First-principles data

t-Hf₀.₅Zr₀.₅O₂ (101) slab in vacuum (P42/nmc, 4 cation layers), bare slab with cations ordered in alternating Hf and Zr planes, Miller indices for a 3.6 × 3.6 × 5.2 Å cell; r2SCAN+rVV10 (remark: not checked against measurements); average Bader charge per cation in cation layer 1 from the higher-E_vac surface 2.67 e; average Bader charge per cation in cation layer 2 from the higher-E_vac surface 2.69 e; average Bader charge per cation in cation layer 3 from the higher-E_vac surface 2.69 e; average Bader charge per cation in cation layer 4 from the higher-E_vac surface 2.67 e
alpha-quartz SiO₂ [P3₂21, trigonal], (S(O)–B(Si)) defect complex, charge -1, C1 symmetry, local vibrational mode: the highest of 2, in a phonon gap; RPBE at r2SCAN's lattice (remark: its lab check passed, but had no case like this); harmonic frequency 905 cm-1
wurtzite Al0.67Sc0.33N with B on 8.33% of the cation sites, (0001) film at -3% biaxial strain, one quasi-random Al28Sc16B4N48 cell; DFT (PBEsol) (remark: not checked against measurements); a-axis length 3.154 angstrom; c-axis length 5.085 angstrom
the aqueous conversion of [Pb(H2O)6]²⁺ (distorted pentagonal pyramidal, singlet) to [Pb(H2O)4]²⁺ (seesaw, singlet), balanced by liquid water; PBE0-D3(BJ)/SMD//B3LYP-D4 with no outer waters (remark: not checked against measurements); standard ΔG at 25 °C -5.6 kJ/mol